Simulation summary

Within r2SCAN+rVV10, Zr2NbPt9 [P4/mmm] (remark: doubtful: the average over energy may be far from the value at the Fermi level itself, and can even change the other way) is found to have a mean density of states in a window of roughly ±0.4 eV centred on EF of 0.629 states/eV per atom. Within GGA-PBEsol, La3NPBi [P21/m] is found to have a mean density of states in a window of roughly ±0.4 eV centred on EF of 0.180 states/eV per atom. Within r²SCAN, a neutral nitrogen vacancy (site 5 of 5) in Ga6N5Sb [Pm] (simulation box of 24 atoms) is found to have a mean density of states in a window of roughly ±0.4 eV centred on EF of 0.084 states/eV per atom. Pd4Ni2Si5Ge3 [Cm] was studied in SG4, where its mean density of states in a window of roughly ±0.4 eV centred on EF equals 0.338 states/eV per atom. Nb2VCr21 [C2/m] was studied in GGA-PBEsol, where its mean density of states in a window of roughly ±0.4 eV centred on EF equals 0.674 states/eV per atom, its modulus of rigidity (Hill average) equals 116.1 GPa, its Young's modulus (Voigt–Reuss–Hill average) equals 303.6 GPa, its ω_max(Γ) of the simulation cell equals 350.7 cm⁻¹, its ΔH_mix relative to VCr7 (P4/mmm) and NbCr7 (P4/mmm) equals 2.858 meV atom⁻¹ and its ν_VRH equals 0.308. SrPtIn [P31m] was studied in GGA-PBEsol, where its mean density of states in a window of roughly ±0.4 eV centred on EF equals 0.503 states/eV per atom. A bromine-on-sulfur substitution in 1T-vanadium(IV) sulfide (substituted fraction x = 1/18) was studied in rVV10, where its mean density of states in a window of roughly ±0.4 eV centred on EF equals 0.649 states/eV per atom, its spin polarisation near the Fermi level equals 10.77 %, its net spin magnetic moment per cell equals 2.507 μB and its highest spin moment of any atom equals 0.553 μB. Within GGA-PBEsol, a neutral In-on-Sb antisite (site 2 of 4) in InGa4PSb4 [R3m] (30-atom cell) (remark: doubtful: it relaxed to a cell whose proportions differ from the given one's by over 8%) is found to have a mean density of states in a window of roughly ±0.4 eV centred on EF of 0.216 states/eV per atom. Hf2Nb2CN2 [C2] was studied in r2SCAN+SOC, where its mean density of states in a window of roughly ±0.4 eV centred on EF equals 0.396 states/eV per atom. A sodium-on-magnesium substitution in AlB2-type magnesium diboride (substituted fraction x = 1/8) was studied in N12, where its mean density of states in a window of roughly ±0.4 eV centred on EF equals 0.234 states/eV per atom. CaPtAl [Pbcm] was studied in HSE, where its mean density of states in a window of roughly ±0.4 eV centred on EF equals 0.353 states/eV per atom. Within GGA-PBEsol, an aluminum-on-zinc substitution in ordered SrMg0.8Zn0.2 [P4/mmm] (substituted fraction x = 1/4) is found to have a mean density of states in a window of roughly ±0.4 eV centred on EF of 0.835 states/eV per atom.